Simulation summary

Within HSE06 hybrid DFT, FeMgF5 (space group C2/c, No. 15) is found to have a calculated min. direct gap of 5.04 eV.